First-principles data

HSE06 hybrid DFT run on cubic VGaF3 (space group Pm-3m, cubic), under biaxial strain of -1% in the (001) plane finished: volume = 14 Å³ per atom
HSE06 hybrid DFT run on Cr2Ta2C3 (space group C2/m) finished: density of states within about 0.2 eV of the Fermi level = 0.254 states/eV per atom, shear modulus (Hill average) = 179.6 GPa, Young's modulus (Hill average) = 443.1 GPa, Poisson's ratio (Hill average) = 0.234, longitudinal speed of sound in a polycrystal = 6.801 km/s, transverse speed of sound in a polycrystal = 4.010 km/s
EAM (force field) run on trigonal Fe7Co2 (space group P-3m1, trigonal) finished: volume = 12 Å³ per atom
r2SCAN-L run on rhombohedral Y2CoWO6 (space group R-3, rhombohedral), keeping the Y2CoCrO6 lattice finished: density of states within about 0.2 eV of the Fermi level = 0.170 states/eV per atom, spin polarisation near the Fermi level = 99.96 %, largest spin moment on one atom = 1.487 μB
r2SCAN meta-GGA run on rhombohedral Zr5Si4 (space group R-3m, rhombohedral), under biaxial strain of +0.75% in the (0001) plane (remark: doubtful) finished: energy relative to the unstrained cell = 0.696 meV/atom
OFR2 run on tetragonal AlTi4Mo5 (space group P4/mmm, tetragonal) (remark: doubtful) finished: density of states within about 0.2 eV of the Fermi level = 1.234 states/eV per atom
r2SCAN+rVV10 run on trigonal KAgRuCl6 (space group P312, trigonal) (remark: doubtful: it includes the strain energy of another functional's geometry) finished: formation energy = -1.1 eV per atom
r2SCAN+SOC run on tetragonal CuSnSb (space group I4mm, tetragonal) finished: density of states within about 0.2 eV of the Fermi level = 0.404 states/eV per atom, mean Fermi velocity = 8.840 10⁵ m/s
HSE12 run on LiAgGe2 (space group P-6m2) finished: electron effective mass = 0.44 electron masses
DFT (PBEsol) run on cubic Co3BSn (space group Pm-3m, cubic) finished: formation energy = -0.2 eV per atom
MVS run on tetragonal PtCoGeSi (space group P4mm, tetragonal), keeping the PtTiGeSi lattice (remark: doubtful) finished: density of states within about 0.2 eV of the Fermi level = 0.651 states/eV per atom, spin polarisation near the Fermi level = -70.08 %
HSE06 hybrid DFT run on monoclinic HfTaSi4C6 (space group Cm, monoclinic) (remark: doubtful: it includes the strain energy of another functional's geometry) finished: formation energy = 0.0 eV per atom